DFT results

splitting of adsorbed Al(CH₃CH(CH₂)CH₃)F₂ into surface-bound Al(CH₃CH(CH₂)CH₃)F and one fluorine adatom on the Al/Rh-terminated (110) face of RhAl | harmonic transition-state theory on optB88-vdW//rev-vdW-DF2 (remark: the same calculation in rev-vdW-DF2 missed its lab check on barriers) | log₁₀ of the forward rate constant kf (s⁻¹) at 200 °C: 6.3 | log₁₀ of the forward rate constant kf (s⁻¹) at 300 °C: 7.6 | log₁₀ of the forward rate constant kf (s⁻¹) at 400 °C: 8.5 | log10(k_rev/s⁻¹) at 300 °C, per site at unit coverages: 12.0 | log10 of the reactive sticking probability at 300 °C: 0.0
amorphous HfO2 with 6.7 OH per nm², reaction O-H* + HfCp(NMe2)3 → O-Hf(C5H5)(NMe2)2* + HNMe2 (HfCp(NMe2)3 = (cyclopentadienyl)tris(dimethylamido)hafnium) at a full inhibitor layer of iodoethane (bound by EtI → C2H5* + I*; 1.7 per nm²), 1.19 nm² cell, gas at 10 Pa | transition-state theory on HSE06-D3(BJ)//r²SCAN+rVV10 (remark: not checked against measurements; from a constrained structure, not a true saddle; one patch of a glass that a learned potential made; with estimated vibrations) | Arrhenius activation energy referenced to the adsorbed state at 250 °C: 0.78 eV | decadic logarithm of the rate coefficient in s⁻¹ for reaction out of the adsorbed state at 250 °C: 0.6 | log10 of the reaction probability at 250 °C: -8.4
3R-MoS2 (space group R3m), Ti on Mo's site, with the pure elements as reservoirs | HSE06 (remark: a hybrid suits this metal reservoir poorly; not checked against measurements) | E_form (EF at midgap): -1.05 eV | defect charge state q (EF at midgap): -2 e | charge-state -1 formation energy (EF at the VB maximum): -0.31 eV | charge-state -2 formation energy (EF at the VB maximum): 0.28 eV
amorphous-phase InGaZnO₄, O atom (bonded to 2 In and 2 Ga; 3.56 Å from the defect) at an O vacancy (charge +2; the missing O was bonded to 1 In, 1 Ga and 1 Zn; nearest metals In at 2.1 Å, Zn at 2.2 Å, Ga at 2.4 Å, Zn at 2.9 Å and Zn at 3.0 Å) | LAK on r²SCAN geometries (remark: such values missed their lab check; a learned potential made the glass) | ¹⁷O quadrupole coupling C_Q (eQV_zz/h): -3.40 MHz
Ir₅Mg₂GeB₂ (space group P4/mbm), r2SCAN structure | HSE06 + Boltzmann transport with a constant mean free path (remark: the same calculation in r2SCAN missed its lab check; so anisotropic that a polycrystal's value can lie far from the mean) | Hall carrier density at 295 K from the absolute value of the average Hall coefficient: 2.09 ×10²² cm⁻³ | 295 K Hall mobility per nm of MFP: 1.10 cm²/Vs
amorphous-phase In₂O₃, O atom (neighbours In at 2.15 Å (which has 5 O), In at 2.15 Å (5 O), In at 2.18 Å (5 O), In at 2.41 Å (5 O)), defect-free, quenched sample 2 | HSE06 ΔSCF on r²SCAN geometries (remark: not checked against measurements; a learned potential made the glass) | XPS chemical shift ΔEb of the O 1s level relative to its mean in the defect-free film: 0.06 eV
Co(acac)3 adsorbate on a clean Cu(111) slab, coverage 0.67 per nm², intact | r²SCAN+rVV10 (remark: partly dissociated, with a bond stretched by over 18%) | surface preparation energy (distortion to the adsorption geometry): 0.17 eV | adsorbate contribution to the deformation energy: 2.58 eV | interaction energy (E_int) of the distorted fragments, adsorbate and surface: -4.47 eV | E_ads,nl (nonlocal dispersion part of the adsorption energy): -1.47 eV
Co(CO)₃(NO) adsorbed on H-terminated Si(100)-(2×1) with one H per dimer atom, coverage 0.85 per nm², intact | RPBE-D3//r²SCAN+rVV10 (remark: not checked against measurements; at best metastable, as a reacted form is lower in r2SCAN+rVV10) | adsorption energy (negative if bound): -0.28 eV
fault into which the 1/2[1 -1 1] APB on (1 2 1) relaxes in CsCl-type OsAl (final fault vector about [0.62 -0.62 0.62]) | PBEsol with spin–orbit coupling + Landauer transport (remark: the same calculation in r2SCAN missed its lab check on pure metals' clean boundaries; it slid to another displacement vector as it relaxed) | area-normalized resistance: 1.41 fΩ m² | mean probability of electron backscattering at the interface: 63.6 % | Landauer conductance per unit area: 0.4509 ×10¹⁵ S/m²
sapphire (Al₂O₃), aluminum monovacancy complexed with a carbon-for-aluminum substitution, charge -3, C3 symmetry, local vibrational mode: the highest of 2, 2-fold degenerate | r2SCAN (remark: its lab check passed, but had no case like this) | harmonic vibrational frequency shift on substituting ¹³C for the defect's ¹²C: -31.5 cm-1
bare Mo(110), reaction [C2H5O]* + HfCl4 → Cl* + [C2H5O]HfCl3 at a full inhibitor layer of ethanol (bound by EtOH → C2H5O* + ½ H2; 5.9 per nm²), less one molecule per cell,, 1.54 nm² cell | rev-vdW-DF2//r²SCAN+rVV10 (remark: not checked against measurements; the reference layer relaxed to a lower form; the top may be a constrained point on the way into the layer) | apparent activation energy relative to the separated reactants: 0.48 eV
amorphous multicomponent oxide with In, Ga and Zn cations in a mole ratio of 1:1:2, O atom (neighbours Ga at 1.82 Å (which has 4 O), In at 2.09 Å (5 O), In at 2.13 Å (5 O); 2.74 Å from the defect) at an O vacancy (charge +2; the missing O was bonded to 1 In and 2 Ga; nearest metals In at 2.2 Å, Ga at 3.0 Å, Ga at 3.0 Å, Zn at 3.1 Å and Ga at 3.4 Å) | HSE06 on r²SCAN geometries (remark: such values missed their lab check; a learned potential made the glass) | ¹⁷O quadrupole coupling C_Q (eQV_zz/h): 5.29 MHz | η (EFG): 0.48
borophosphosilicate glass with three B and two P to 14 Si (modelled as Si28B6P4O75), one NH3 molecule, at one cell's bottleneck, in a ring of 5 Si, 1 B, 1 P and 7 O atoms, centred 2.14 Å from the nearest atom of the undisturbed glass, closest contact H to O 2.12 Å, at the transition state | r²SCAN+rVV10 (remark: the glass is a bond-switching model; a lower path may be missing) | maximum guest harmonic frequency in the frozen-host approximation: 3610 cm-1 | 2nd highest harmonic frequency of the guest (host atoms fixed): 3570 cm-1 | harmonic vibrational frequency of the guest's 3rd highest mode with the glass atoms frozen: 3450 cm-1 | harmonic wavenumber ν̃ of the 4th highest guest mode in a rigid glass matrix: 1650 cm-1 | harmonic wavenumber ν̃ of the 5th highest guest mode in a rigid glass matrix: 1640 cm-1 | harmonic wavenumber ν̃ of the 6th highest guest mode in a rigid glass matrix: 1190 cm-1
the aqueous cleavage of the Si-Ge bond of SiH3-GeH3 (a cluster model of SiGe) by F⁻, 3 further explicit waters, etchant at 1 mol/L, associative path | ωB97M-V/SMD//B3LYP-D4 (remark: this method missed its lab check; ωB97M-V's barriers for Ge and SiGe are far above those from measured etch rates) | gas-phase electronic contribution to ΔG‡ at 25 °C: -46.0 kJ/mol | continuum solvation contribution to the Gibbs energy of activation at 25 °C: 67.7 kJ/mol | zero-point component ΔE_ZPE of the Gibbs activation energy at 25 °C: -1.8 kJ/mol | ΔH‡_thermal (25 °C, excl. ZPE): -2.3 kJ/mol | entropy term (-TΔS) of the free energy barrier at 25 °C: 54.0 kJ/mol
N₂H₄ on the (0001) surface of ruthenium precovered with 5.9 NH species per nm², 1.02 nm² cell | optB88-vdW//rev-vdW-DF2 (remark: the same calculation in rev-vdW-DF2 missed its lab check on clean surfaces) | adsorption energy E_ads (negative = bound): -1.24 eV | adsorption energy penalty vs. the clean surface (positive = weaker binding): 0.44 eV
gas-phase bond fission of WOCl yielding WO + Cl | ωB97M-V//ωB97X-D3(BJ) (remark: not checked against measurements; a ground state's spin is unsure) | bond strength (BDE, 0 K): 4.42 eV
gaseous WOCl4(PMe3), name: tetrachlorooxo(trimethylphosphine)tungsten | ωB97X-D3(BJ) | distance between W and O: 1.686 Å | minimum center–ligand bond length r(W–Cl): 2.272 Å | maximum W–Cl distance (central atom to ligand): 2.453 Å | distance between W and P: 2.561 Å | smallest Cl–W–Cl valence angle: 85 degrees | maximum bond angle θ(Cl-W-Cl): 163 degrees
amorphous SiO₂ surface with an OH density of 4.1 nm⁻², reaction O-H* + HfCp2Me2 → O-Hf(C5H5)2Me* + CH4 (HfCp2Me2 = bis(cyclopentadienyl)dimethylhafnium) at a full inhibitor layer of butylphosphonic acid (bound by BuPO3H2 + OH* → PC4H10O3* + H2O; 3.4 per nm²), less one molecule per cell,, 1.45 nm² cell | r²SCAN+rVV10 (remark: one patch of a glass that a learned potential made; the slab has a lower form) | length of the reacting H–C bond in the transition-state structure: 1.37 Å | length of the reacting Hf–O bond in the transition-state structure: 3.99 Å | length of the reacting O–H bond in the transition-state structure: 1.26 Å | length of the reacting Hf–C bond in the transition-state structure: 2.53 Å
RuSi (space group Pm-3m), free-standing 1.24 nm thick (110) film, 6 atomic layers | r2SCAN (remark: not checked against measurements) | energy ΔE above the bulk crystalline phase (T = 0 K): 0.210 eV per atom | excess energy normalized by the nominal surface area at 0 K: 1.68 J/m2
Rh (space group Fm-3m), free-standing 0.98 nm diameter [100] nanowire, 21 atoms per repeat | PBEsol on rescaled r²SCAN geometries (remark: not checked against measurements) | energy ΔE above the bulk crystalline phase (T = 0 K): 1.051 eV per atom | excess energy normalized by the nominal surface area at 0 K: 3.05 J/m2
polar Pca2₁ HfO₂ containing Ba on 3.12% of cation sites together with compensating O-site vacancies on 1.56% of O sites, (111) film at -3% biaxial strain, one quasi-random Hf31BaO63 cell, single domain, axis 1 the long one and 3 along the polarization as counted from fluorite | LDA (remark: not checked against measurements) | stiffness tensor element c44: 96 GPa | stiffness tensor element c55: 106 GPa | stiffness tensor element c66: 139 GPa
B20 CoSi (space group P2₁3), iron-for-cobalt substitution | r2SCAN (remark: not checked against measurements) | trace of the relaxation volume tensor: 1.5 Å3 | on-site magnetic moment of the solute: 1.0 μB | change in total magnetic moment due to the defect: 2.1 μB | rate of change of formation energy with (001) in-plane biaxial tensile strain: -28 meV/% | formation energy change per unit tensile strain under [100] uniaxial stress: -10 meV/%
Si(100)-(2×1), with one H on each dimer atom versus methylated amorphous SiO2 (a model of SiOCH), with 2.8 Si-CH3 and 1.4 OH per nm², initial uptake of Si2Cl6 after the inhibitor (dimethylamino)trimethylsilane (100 Pa; a full layer wherever it stays), precursor at 10 Pa | transition-state theory on ωB97M-V//r²SCAN+rVV10 (no better than guessing on published processes) (remark: r2SCAN+rVV10 missed its lab check on sticking probabilities; first steps on ideal surfaces, not a film's selectivity; one patch of a glass that a learned potential made; the limits are for a further step that takes 1 s or no time; the slab may have a lower form; this approach missed its lab check on selectivity; uptake on SiOCH may be too low) | decadic logarithm of the rate of uptake on H-terminated Si normalised to that on SiOCH (lower bound, 250 °C): -5.1 | decadic logarithm of the rate of uptake on H-terminated Si normalised to that on SiOCH (lower bound, 400 °C): -3.7 | decadic logarithm of the rate of uptake on H-terminated Si normalised to that on SiOCH (lower bound, 550 °C): -2.9 | upper limit at 250 °C of log10(uptake rate on H-terminated Si / uptake rate on SiOCH): -1.8 | upper limit at 400 °C of log10(uptake rate on H-terminated Si / uptake rate on SiOCH): -1.1 | upper limit at 550 °C of log10(uptake rate on H-terminated Si / uptake rate on SiOCH): -0.7
gas-phase reaction BBr3 + NH3 → BBr2(NH2) + HBr | ωB97M(2)//PBE0-D3(BJ) (remark: not checked against measurements) | ΔH_rxn at 298 K: -65.6 kJ/mol